Simulation summary

At the PBE level, HfZrPt3Ni3 (space group P6_3/mmc) shows a largest on-site spin moment of 0.000 Bohr magnetons.